Q: What does PBEsol (partly with r2SCAN force constants) + T-matrix and Boltzmann transport give for a molybdenum substitutional on silicon (Mo_Si) in 4H-silicon carbide (4H polytype, quasi-cubic (k) Si site, charge +1, 1 unpaired electron, no free-carrier scattering, 1e20 defects/cm³) (remark: the same calculation in r2SCAN missed its lab check on dopants that give free carriers; the defect's scattering is probably a little low; leaves out scattering by the defect's spin or reorientation; rough, as its electronic state depends on the k-points; the force constants are rough; sensitive to a small gap between the defect's levels)?
A: The in-plane (⊥ c) lattice thermal conductivity at 300 K is 153 W/m·K and the lattice thermal conductivity along the c axis at 300 K is 135 W/m·K.

Task: estimate the r2SCAN + T-matrix and Boltzmann transport result for a zirconium substitutional on magnesium (Zr_Mg) in magnesium oxide (MgO) (charge +1, 1 unpaired electron, no free-carrier scattering, 1e20 defects/cm³) (remark: this method missed its lab check on dopants that give free carriers; leaves out scattering by the defect's spin or reorientation).
Answer: lattice thermal conductivity at 300 K with defect scattering from the mass difference only 44.5 W/m·K

Q: What does PBEsol (partly with r2SCAN force constants) + T-matrix and Boltzmann transport give for Ni on Ge's site in diamond-cubic Ge (Fd-3m) (neutral, 1e20 defects/cm³) (remark: the same calculation in r2SCAN missed its lab check; rough, as its electronic state depends on the k-points; the host's gap nearly or wholly closes in this functional; rough, as an atom is too loosely held to be harmonic; the force constants are rough)?
A: The lattice thermal conductivity at 300 K with defect scattering from the mass difference only is 49.4 W/m·K and the κ_lat at 300 K with the defect modeled as a pure force-constant perturbation is 16.5 W/m·K.

Task: estimate the HSE06 (partly with r2SCAN force constants) + T-matrix and Boltzmann transport result for interstitial Cr in zinc-blende GaAs (F-43m) (charge +1, 5 unpaired electrons, no free-carrier scattering, 1e20 defects/cm³) (remark: the same calculation in r2SCAN missed its lab check on dopants that give free carriers; the defect's scattering is probably a little low; leaves out scattering by the defect's spin or reorientation).
Answer: lattice thermal conductivity κL at 300 K with the defect modeled as a massless force-constant perturbation 33.9 W/m·K

Q: What does HSE06 (partly with r2SCAN force constants) + T-matrix and Boltzmann transport give for a titanium substitutional on aluminum (Ti_Al) in aluminum nitride (AlN) (charge -1, 2 unpaired electrons, no free-carrier scattering, 1e20 defects/cm³) (remark: the same calculation in r2SCAN missed its lab check on dopants that give free carriers; the defect's scattering is probably a little low; leaves out scattering by the defect's spin or reorientation)?
A: The in-plane (⊥ c) lattice thermal conductivity at 300 K is 155 W/m·K and the lattice thermal conductivity along the c axis at 300 K is 148 W/m·K.

Task: estimate the PBEsol (partly with r2SCAN force constants) + T-matrix and Boltzmann transport result for a nickel substitutional on gallium (Ni_Ga) in gallium nitride (GaN) (charge -1, 2 unpaired electrons, no free-carrier scattering, 1e20 defects/cm³, averaged over directions) (remark: the same calculation in r2SCAN missed its lab check on dopants that give free carriers; the defect's scattering is probably a little low; leaves out scattering by the defect's spin or reorientation; from a small supercell, whose images affect the defect strongly; sensitive to a small gap between the defect's levels).
Answer: 300 K lattice thermal conductivity with phonon MFPs boundary-limited to 20 nm 16.6 W/m·K, 300 K lattice thermal conductivity with phonon MFPs boundary-limited to 100 nm 37.0 W/m·K and 300 K lattice thermal conductivity with phonon MFPs boundary-limited to 1000 nm 66.3 W/m·K

Task: estimate the PBEsol (partly with r2SCAN force constants) + T-matrix and Boltzmann transport result for a potassium substitutional on indium (K_In) in rhombohedral indium gallium zinc oxide (ZnInGaO4) (R3m) (ordered model, charge -2, no free-carrier scattering, 1e20 defects/cm³, averaged over directions) (remark: the same calculation in r2SCAN missed its lab check on dopants that give free carriers; the real, disordered material conducts heat much less well).
Answer: lattice thermal conductivity at 300 K with defect scattering from the mass difference only 21.5 W/m·K

Task: estimate the HSE06 (partly with r2SCAN force constants) + T-matrix and Boltzmann transport result for Hf on Si's site in β-Si3N4 (P63/m) (charge -2, no free-carrier scattering, averaged over directions) (remark: the same calculation in r2SCAN missed its lab check on dopants that give free carriers; the defect's scattering is probably a little low; rough, as it's largely extrapolated to long waves; this method makes the pure crystal's conductivity far too high).
Answer: phonon heat conductivity for 1 × 10²¹ defects per cubic centimeter at 300 K 15.1 W/m·K

Q: What does PBEsol (partly with r2SCAN force constants) + T-matrix and Boltzmann transport give for Mn on Ga's site in beta-Ga2O3 (C2/m) (octahedral Ga site, charge +1, 3 unpaired electrons, no free-carrier scattering, 1e20 defects/cm³, averaged over directions) (remark: the same calculation in r2SCAN missed its lab check on dopants that give free carriers; leaves out scattering by the defect's spin or reorientation)?
A: The lattice thermal conductivity at 300 K with defect scattering from the mass difference only is 16.9 W/m·K.

Task: estimate the HSE06 (partly with r2SCAN force constants) + T-matrix and Boltzmann transport result for interstitial Fe in alpha-Al2O3 (R-3c) (charge +3, 1 unpaired electron, no free-carrier scattering, 1e20 defects/cm³, averaged over directions) (remark: the same calculation in r2SCAN missed its lab check on dopants that give free carriers; the defect's scattering is probably a little low; leaves out scattering by the defect's spin or reorientation).
Answer: lattice thermal conductivity κL at 300 K with the defect modeled as a massless force-constant perturbation 28.1 W/m·K

Q: What does r2SCAN + T-matrix and Boltzmann transport give for a chromium substitutional on boron (Cr_B) in zinc-blende boron phosphide (F-43m) (charge -1, no free-carrier scattering) (remark: this method missed its lab check on dopants that give free carriers)?
A: The kL (300 K, defect conc. 1e17 cm⁻³) is 469 W/m·K, the phonon thermal conductivity at 300 K and a defect density of 1 × 10¹⁸ cm⁻³ is 442 W/m·K, the κph (T = 300 K, n_def = 1 × 10¹⁹ cm⁻³) is 334 W/m·K, the kph (300 K, defect conc. 1e20 cm⁻³) is 169 W/m·K and the phonon heat conductivity for 1 × 10²¹ defects per cubic centimeter at 300 K is 60.9 W/m·K.

Task: estimate the HSE06 (partly with r2SCAN force constants) + T-matrix and Boltzmann transport result for V_Te in zinc telluride (ZnTe) (charge +2, no free-carrier scattering) (remark: the same calculation in r2SCAN missed its lab check on dopants that give free carriers; the defect's scattering is probably a little low; a lower structure may have been missed; this charge state may not be the stable one).
Answer: kL (300 K, defect conc. 1e17 cm⁻³) 17.9 W/m·K, phonon thermal conductivity at 300 K and a defect density of 1 × 10¹⁸ cm⁻³ 17.3 W/m·K, κph (T = 300 K, n_def = 1 × 10¹⁹ cm⁻³) 13.8 W/m·K, kph (300 K, defect conc. 1e20 cm⁻³) 6.32 W/m·K and phonon heat conductivity for 1 × 10²¹ defects per cubic centimeter at 300 K 2.04 W/m·K

Task: estimate the r2SCAN + T-matrix and Boltzmann transport result for interstitial F in C (Fd-3m) (charge -1, no free-carrier scattering) (remark: this method missed its lab check on dopants that give free carriers; may not be converged in the phonon mesh; rough, as an atom is too loosely held to be harmonic).
Answer: kL (300 K, defect conc. 1e17 cm⁻³) 2330 W/m·K, phonon thermal conductivity at 300 K and a defect density of 1 × 10¹⁸ cm⁻³ 2240 W/m·K, κph (T = 300 K, n_def = 1 × 10¹⁹ cm⁻³) 1780 W/m·K, kph (300 K, defect conc. 1e20 cm⁻³) 878 W/m·K and phonon heat conductivity for 1 × 10²¹ defects per cubic centimeter at 300 K 267 W/m·K

Q: What does PBEsol (partly with r2SCAN force constants) + T-matrix and Boltzmann transport give for a cadmium substitutional on silicon (Cd_Si) in zinc-blende GeSi (ordered model, charge -2, no free-carrier scattering, 1e20 defects/cm³) (remark: the same calculation in r2SCAN missed its lab check on dopants that give free carriers; the real, disordered material conducts heat much less well)?
A: The 300 K lattice thermal conductivity with phonon MFPs boundary-limited to 20 nm is 6.94 W/m·K, the 300 K lattice thermal conductivity with phonon MFPs boundary-limited to 100 nm is 13.4 W/m·K and the 300 K lattice thermal conductivity with phonon MFPs boundary-limited to 1000 nm is 21.8 W/m·K.

Task: estimate the HSE06 (partly with r2SCAN force constants) + T-matrix and Boltzmann transport result for a vacancy on Zn's site in zinc-blende ZnSe (F-43m) (charge -2, no free-carrier scattering) (remark: the same calculation in r2SCAN missed its lab check on dopants that give free carriers; the defect's scattering is probably a little low; a lower structure may have been missed; this charge state may not be the stable one).
Answer: kL (300 K, defect conc. 1e17 cm⁻³) 17.5 W/m·K, phonon thermal conductivity at 300 K and a defect density of 1 × 10¹⁸ cm⁻³ 17.3 W/m·K, κph (T = 300 K, n_def = 1 × 10¹⁹ cm⁻³) 15.8 W/m·K, kph (300 K, defect conc. 1e20 cm⁻³) 10.4 W/m·K and phonon heat conductivity for 1 × 10²¹ defects per cubic centimeter at 300 K 4.30 W/m·K

Task: estimate the r2SCAN + T-matrix and Boltzmann transport result for Er on Ga's site in zinc-blende GaSb (F-43m) (neutral, Er relaxed off the site, like an interstitial beside a vacancy) (remark: this method missed its lab check).
Answer: kL (300 K, defect conc. 1e17 cm⁻³) 35.8 W/m·K, phonon thermal conductivity at 300 K and a defect density of 1 × 10¹⁸ cm⁻³ 33.0 W/m·K, κph (T = 300 K, n_def = 1 × 10¹⁹ cm⁻³) 23.1 W/m·K, kph (300 K, defect conc. 1e20 cm⁻³) 10.6 W/m·K and phonon heat conductivity for 1 × 10²¹ defects per cubic centimeter at 300 K 3.97 W/m·K